Ti3Pb (P63/mmc), +3.6% biaxial strain in the (0001) plane / EAM (force field) / cell volume per atom: 23.0 Å3/atom
trigonal SnSi4C5 (P3m1), uniaxially strained by +3% along [11-20] / PBE+D3(BJ) / cell volume per atom: 11.6 Å3/atom
tetragonal Mn2Co3Ni3 (P4mm) / DFT (PBE) / cell volume per atom: 11.2 Å3/atom
rhombohedral rhodium(III) oxide (Rh2O3) (R-3c) / r²SCAN+D3(BJ) / cell volume per atom: 10.5 Å3/atom